Simulation summary

r²SCAN run on Ni2AuSe3 in P-3m1 finished: states at the Fermi level per eV per atom of its element (Ni 3d) = 0.30, states at the Fermi level per eV per atom of its element (Au 5d) = 0.17, states at the Fermi level per eV per atom of its element (Se 4p) = 0.17
r2SCAN+rVV10 shifted to the HSE06 gap run on NaTlCeS3 in P21/m finished: theoretical onset above band gap = 0.20 eV, onset of direct absorption at 10 per μm = 2.25 eV, direct absorption at 589 nm = 8.0 per μm, efficiency of an ideal solar cell 0.5 μm thick by direct absorption = 26.5 %
r2SCAN+U+rVV10 run on TlCuFeBr5 in C2/c finished: site moments (Cu) = 0.44 μB, site moments (Fe) = 3.61 μB
r²SCAN run on LuAgSe2 in P-3m1 finished: mean Bader charge (Ag) = 0.40 e, mean Bader charge (Lu) = 1.89 e, mean Bader charge (Se) = -1.15 e